monoclinic hafnium oxide, C at the O position next to C at the O position (C_{O}–C_{O}), charge -1, spin 1/2, on the O site with 4 Hf at a mean 2.20 Å and the O site with 3 Hf at a mean 2.08 Å, about C1 symmetry, nucleus: Hf with 5 O at 2.03 to 2.21 Å and 2 C at 2.14 to 2.17 Å, 2.14 Å from the atom with the most spin by HSE06 hybrid DFT (remark: hardly checked against measurements for such a metal; the orbital term is left out, and may be large; the isotropic part lacks core polarization) => isotropic hyperfine coupling constant of ¹⁷⁷Hf -7.53 MHz, ¹⁷⁷Hf dipolar HFC A_dip (A∥ = A_iso + 2A_dip) 1.26 MHz